- Cs2PdSeTe (space group Cm, No. 8), Bi_Te defect, 1 out of 7: r2SCAN+D3(BJ) total spin magnetic moment of the cell 1 μ_B, maximum local spin moment 0.250 μ_B
- InGaAl5P7 (space group R3m), neutral Al vacancy (site 2 of 5), 42-atom cell: PBEsol (remark: doubtful) total spin magnetic moment of the cell 0.999 μ_B, maximum local spin moment 0.067 μ_B